| Crystal | Case | Method | Remark | Result |
|---|---|---|---|---|
| GaS monolayer, free-standing, with one top-side S point vacancy and one Sr atom | adsorbed from below | r²SCAN+rVV10 | this method missed its lab check | height above the sheet's mid-plane -4.15 Å |
| Ge-on-Ga substitution close to the Al2O3/In0.5Ga0.5As(001) interface, In0.5Ga0.5As cation-terminated | 3.6 Å into In0.5Ga0.5As from interface 1 (cation-terminated top (001) face of In0.5Ga0.5As, in contact with Al2O3) | TASK | one site in one model; one charge is only metastable; the same calculation in HSE06 missed its lab check | transition level above valence band of In0.5Ga0.5As (+1/0) 1.24 eV |